Tl2O2ClBr (space group Pmm2), sheet, 3 layers by LAK (remark: doubtful) -> ionization potential (IP) 7.83 eV
Ga2ZnSe2S2 (space group Pm, no. 6) by rev-vdW-DF2 -> enthalpy of mixing ΔH_mix from the R3m end members ZnGa2Se4 and ZnGa2S4 8.246 meV/atom